DFT results

Compound; Symmetry; System; Functional; Remark; Vertical photoionisation energy for electron release from charge state -3 [eV]; Vertical emission energy for radiative hole capture at charge state -3 [eV]
hafnia (HfO₂); Pca2₁; In replacing Hf, net spin 1 μB at charge -2 and 0 μB at charge -3; DFT (r2SCAN); "one charge is never the lowest (negative U); the same atoms are lower as another defect; such energies were too low in their lab check"; 1.87; 3.07